DFT results

an isolated pair of neutral H and Cu atoms (lowest electronic state found, classical scattering by the repulsive part of the potential, Cu striking H at rest, by laboratory energy) was studied in scalar-relativistic r²SCAN (remark: not checked against measurements), where its −(1/N)(dE/dx)_n at E = 6404 eV equals 140 eV Å², its −(1/N)(dE/dx)_n at E = 19212 eV equals 201 eV Å², its −(1/N)(dE/dx)_n at E = 64042 eV equals 246 eV Å² and its −(1/N)(dE/dx)_n at E = 192125 eV equals 224 eV Å². gaseous Ta(vinyl)F4 (name: tetrafluoro(vinyl)tantalum) was studied in binary-encounter-Bethe (BEB) theory on Hartree-Fock orbitals with an ωB97M-V threshold (remark: not checked against measurements; Hartree-Fock's electronic state may differ from DFT's), where its Maxwellian electron-impact ionization rate coefficient at Te = 2 eV equals 8.6e-17 m³/s, its Maxwellian electron-impact ionization rate coefficient at Te = 3 eV equals 8.9e-16 m³/s, its Maxwellian electron-impact ionization rate coefficient at Te = 5 eV equals 7.6e-15 m³/s and its Maxwellian electron-impact ionization rate coefficient at Te = 10 eV equals 5.2e-14 m³/s.